Computed values

1. α-cristobalite SiO2(101) with 4.9 single silanols per nm², etch step (*O)3SiF + CH3F(g) → (*O)2SiF2 + *OCH3 (CH3F breaking the Si-O back bond), 1.63 nm² cell: r2SCAN+rVV10 (remark: charges from the smooth valence density) transition-state Bader charge summed over all atoms of the incoming gas -0.13 e, total QTAIM charge of the gas-derived atoms with the reaction products adsorbed -0.25 e